GGA-PBEsol run on Sc2Sb2S3Te3, 2D sheet finished: ionization energy = 5.09 eV